compound & case & theory & remark & result \\
\hline
freestanding (011)-oriented HfO$_2$ thin film 4 cation layers thick, cut from the ferroelectric orthorhombic Pca2_1 phase & polar axis: c, adsorbates: none & HSE06 on r²SCAN+rVV10 geometries & this method missed its lab check; it may have no barrier to the lower form; only metastable; the k-mesh can miss a band edge & ionisation potential from the bulk valence band maximum at the positively polarised face 6.98 eV; ionization energy from the bulk VBM at the negative polar surface 7.71 eV \\
freestanding (101)-oriented ZrO$_2$ thin film 12 cation layers thick, cut from the ferroelectric orthorhombic Pca2_1 phase & polar axis ∥ c, H$_2$O adsorbed on both sides (3 per side per 37 Å² cell), the positive side losing 1 H⁺ per cell to the negative side & one-shot HSE06 on r²SCAN+rVV10 orbitals and geometries & not checked against measurements; sensitive to the arrangement of H; the k-mesh can miss a band edge & ionization potential (IP) on the positive-polarization side 6.27 eV; ionization energy (IE) at the face with negative polarization charge 6.13 eV; electron affinity of the positive polar surface 0.89 eV; electron affinity of the negative polar surface 0.75 eV; theoretical energy gap (counting any surface states) 5.38 eV \\